fluorinated wurtzite ZnO(10-10), with 11.9 F per nm², surface Zn atom (bonded to 2 F and O, and to S of the adsorbate; 0.2 Å below the adsorbate-free surface's top heavy atom) beside intact adsorbed EtSH, coverage 0.75 per nm² by PBEsol ΔSCF on r2SCAN+rVV10 geometries (remark: its lab check passed, but had no case like this; the surface is metastable, as it has a lower form; a bond of the surface opens) => Zn 2p3/2 binding energy shift relative to the substrate peak 0.83 eV